DFT results

* bare Co(0001) slab, surface Co atom (bonded to H and 9 Co; level with the adsorbate-free surface's top heavy atom; one of 4 alike) beside the adsorbed product of the step SiH3* → SiH2* + H* (earlier: SiH4 dissociates at its bond to H), coverage = 1.19/nm2: r²SCAN on r²SCAN+rVV10 geometries (remark: the product may have lower forms) Co Bader charge (ground state) 0.07 e, Bader charge on Co in the core-hole state, including the charge of the hole -0.06 e, ground-state local spin moment of Co 1.84 Bohr magnetons, local spin magnetic moment on Co in the core-hole state 0.48 Bohr magnetons
* ZrC (Fm-3m), Co migration by the interstitial mechanism: r²SCAN Q_Bader(Co), lowest-energy state 0.25 e, magnetic moment of Co in the lowest-energy state 1.45 Bohr magnetons, ground-state relaxation volume 15.9 Å³, d_min(Co-C) in the lowest-energy configuration 2.02 Å, d_min(Co-Zr) in the lowest-energy configuration 2.32 Å
* Si-terminated bare CoSi2(111) surface (outermost trilayer Si-Co-Si), surface Co atom (bonded to 7 Si, and to Si of the adsorbate; 0.6 Å below the adsorbate-free surface's top heavy atom) beside reacted SiI4 (split into I2Si (on Co and Si) and 2 × I (on Co and Si)), coverage = 0.91/nm2: r²SCAN on r²SCAN+rVV10 geometries (remark: other products may be lower) Co Bader charge (ground state) -1.25 e, Bader charge on Co in the core-hole state, including the charge of the hole -0.89 e